HSE06-D3(BJ)//r²SCAN+rVV10 gives the etch step (*N)3Si(OH) + H2O(g) → (*N)2Si(OH)2 + *NH (H2O breaking the Si-N back bond, with a neighbouring group of the surface as the proton's relay) on a-Si₃N₄ with 4.3 NH₂/nm² and 4.3 NH/nm² (at the Si that starts bonded to O at 1.65, N at 1.73, N at 1.78 and N at 1.79 Å, whose 1.73 Å bond breaks, 1.16 nm² cell) (remark: not checked against measurements; its edge-sharing tetrahedra may be unusually reactive; one patch of a glass that a learned potential made; one site of one small amorphous model; the surface is metastable, as it has a lower form) a product energy relative to the separated reactants of -0.20 eV.

RPBE//rev-vdW-DF2 predicts that TiBr₄ adsorbed on the CH₃CH(CH₂)CH₃-precovered Al-terminated Al₃Ti(110) surface (3.6 CH₃CH(CH₂)CH₃/nm²) (1.4 nm² cell) (remark: the same calculation in rev-vdW-DF2 missed its lab check on clean surfaces; the program warned about an electronic state; an adsorbed state may be short-lived) has an adsorbate binding energy (negative = attractive) of 0.36 eV.

RPBE//rev-vdW-DF2 gives the NiCl* + H* → Ni* + HCl* step on the Al-terminated (100) facet of NiAl (remark: freeing the products takes more than this barrier; the path's real top is probably higher; only an estimate, as no saddle converged; a reactant or product has no intact minimum) an Ea relative to separately adsorbed reactants of 1.99 eV.

r²SCAN+rVV10 on rev-vdW-DF2 geometries predicts that an ordered monolayer of C6H6O (R-OH → RO* + ½ H2, R = phenyl) on bare Ni(111) (4.81 molecules per nm², 2 per cell) (remark: not checked against measurements; uncertain by about 0.2 μB) has a spin moment change Δms of the FM slab on coating of -0.1 μB per molecule.

RPBE on r²SCAN geometries predicts that Li migration by the interstitial mechanism in Ni3Si (Pm-3m) (remark: not checked against measurements) has a migration barrier within the (001) plane of 0.22 eV, a 3D migration barrier of 0.56 eV and a dissolution energy of Li at the rate-limiting saddle point (reference: bulk lithium) of 3.44 eV.

r2SCAN gives an O atom (bonded to 1 In, 1 Ga and 1 Zn; 2.85 Å from the defect) at an O vacancy holding two H (charge 0; as two H on metals; the missing O was bonded to 1 Ga and 2 Zn; nearest metals Ga at 1.9 Å, Zn at 1.9 Å, Zn at 2.1 Å, Zn at 3.1 Å and Ga at 3.3 Å) in amorphous phase of In-Ga-Zn-O with 1:1:2 cation stoichiometry (remark: such values missed their lab check; a learned potential made the glass) an electric quadrupole coupling constant C_Q of the O-17 nucleus of 5.71 MHz and an EFG asymmetry parameter η of 0.60.

r²SCAN+rVV10 predicts that an N atom (bonded to 2 H and N) of intact adsorbed N2H4 on bare GaAs(110) (coverage 0.74 per nm²) has an interatomic distance between bonded N and H atoms of 1.02 angstrom, a length of the N–N bond of 1.44 angstrom and a height above the topmost non-hydrogen atom of the adsorbate-free surface of 2.4 angstrom.

HISS predicts that a Ca dopant on a La site (Ca(La)) in rhombohedral LaAlO₃ (net spin 1 μB at charge 0 and 0 μB at charge -1) (remark: such values missed their lab check) has a classical (Franck-Condon) emission energy for radiative electron capture at charge 0 of 4.18 eV and a vertical photoionisation energy for hole release from charge state 0 of 1.98 eV.

rev-vdW-DF2 predicts that HCHO adsorbed on Ru(0001) precovered with 5.9 C2H5 per nm² (1.02 nm² cell) has a q_Bader(ads) of -0.68 e, a work function shift upon adsorption of 0.29 eV and a highest harmonic vibrational frequency of the adsorbate of 3007 1/cm.

LDA predicts that Ruddlesden-Popper Sr₄Ti₃O₁₀ with 2 Sr replaced by Ca per 2 formula units (lowest arrangement found, stress-free, space group Pc) (remark: not checked against measurements; the Ruddlesden-Popper cell can't hold tilts that may lower it) has a computed band gap Eg of 1.91 eV.

r²SCAN+rVV10 predicts that perovskite SrTiO3 with 1 Na for Sr and 1 Ta for Ti in 8 formula units (one quasi-random cell, stress-free) (remark: not checked against measurements) has a ΔEf w.r.t. 0.875 SrTiO₃ + 0.125 NaTaO₃ (both perovskite) of 42.2 meV per formula unit.

PBEsol ΔSCF on r²SCAN+rVV10 geometries gives a C atom (in C11H20O2; bonded to O and 2 C, and to C of the surface) of reacted 2,2,6,6-tetramethyl-3,5-heptanedione (enol) (turned into C12H23O2 (with CH3 from the slab, on Si)) on amorphous SiO₂ surface with OSiMe3 and OH densities of 2.1 and 2.1 nm⁻², respectively (coverage 0.69 per nm²) (remark: not checked against measurements; one small patch, and a learned potential made the glass; the surface is metastable, as it has a lower form; other products may be lower) a core-level C 1s binding-energy shift (relative to C bonded to O and 2 C in gaseous Hthd, 1.25, 1.43 and 1.53 Å from its heavy neighbours) of -1.17 eV.

r2SCAN gives an O atom (bonded to 3 In; 3.64 Å from the defect) at interstitial H (charge +1; as a hydroxyl; nearest metals Zn at 2.4 Å, In at 2.6 Å, In at 2.8 Å, In at 2.8 Å and In at 3.4 Å) in amorphous indium-zinc oxide (2:1 In:Zn) (remark: not checked against measurements; a learned potential made the glass; includes a lasting rearrangement of the glass; without the cell's charged background, about 0.2 eV higher per unit of positive charge; with the core hole its sign may differ) an initial-state O 1s core-level shift (CLS) from the mean O binding energy in the defect-free film of 0.07 eV and a defect-induced initial-state shift in the O 1s binding energy of the same atom of 0.17 eV.

PBE0-D3(BJ) on r²SCAN+rVV10 geometries predicts that the reaction Ti-O + HBr → Ti-Br + H-O of one molecule with one Ti-O bond in amorphous phase of TiO₂ (at one 1.77 Å bond picked as typical, with the attacked Ti bonded to 6 O, and the leaving O to 2 Ti at an angle of 155° to the bond) (remark: the same calculation in r2SCAN+rVV10 missed its lab check on reaction energies; a learned potential made the glass; other bonds change too; the search is unsure in glasses with a metal; the molecule splits at another bond first; the attacked bond doesn't fully break) has a ΔE_rxn (vs. free molecule + empty glass, negative = favourable) of 1.57 eV.

HSE06 ΔSCF gives a Si atom (bonded to 3 Si at 2.32 to 2.36 Å and 1 Ge at 2.40 Å; 3.9 Å from the defect's centre; 6.3 Å into the Si0.75Ge0.25 from the interface) at a Ge vacancy (charge 0; 6.3 Å into the Si0.75Ge0.25 from the interface) in a stack of SiO₂/strained-Si₀.₇₅Ge₀.₂₅(001) (in-plane lattice constant of Si) (remark: atoms' shifts narrowly missed their lab check; one small model of the interface; the alloy is an ordered stand-in; the frozen core made Si's shifts 12% too large in test molecules) a defect-induced shift in the Si 2p binding energy of the same atom of -0.23 eV.

optB86b-vdW on r²SCAN geometries predicts that vacancy-mediated migration of In in Hf (P6₃/mmc, no. 194) (on Hf's site, paired with a vacancy of Hf) (remark: the same calculation in r2SCAN missed its lab check on differences between solutes) has an intrinsic diffusion activation energy (equilibrium vacancies) of 3.15 eV and an extrinsic diffusion activation energy (fixed vacancy concentration) of 0.83 eV.